- FeNi in P-6m2, (11-20) slab, 8.8 Å film: DFT (PBE) ⟨d_NN⟩ 2.454 angstrom, distance between the top and bottom atomic planes of the slab 7.475 angstrom, shortest interatomic contact 2.437 angstrom
- CaCo2P2 in I4/mmm, neutral Ca vacancy, 25-atom cell: r2SCAN meta-GGA mean radial shift ⟨Δr⟩ of the defect's first neighbours (negative if inward) -0.004 angstrom, greatest distance moved by any host atom 0.027 angstrom
- WO2 in P6_3/mmc, v_O^{0} defect, 24-atom cell: rev-vdW-DF2 mean radial shift ⟨Δr⟩ of the defect's first neighbours (negative if inward) -0.014 angstrom, greatest distance moved by any host atom 0.016 angstrom
- CV2 in P-3m1, (11-20) slab, 7.2 Å film: DFT (PBEsol) work function Φ 3.8 eV